DFT results

compound & method & result \\
\hline
Ir (111)/monolayer antimonene contact & r2SCAN+rVV10 & rigid work of separation 1.88 J m-2; monolayer–substrate separation 2.39 Å; work function Φ of the contact 5.62 eV; vacuum level (VL) shift due to the added sheet -1.09 eV \\
cubic SrTiO$_{3}$ (110) deposited on rhombohedral LaAlO$_{3}$ (10$\bar{1}$4) & r2SCAN+rVV10 & work per unit area to separate the interface into two free surfaces 3.52 J m-2; shortest film–substrate distance 1.89 Å; interface dipole Δ 0.0953 eV \\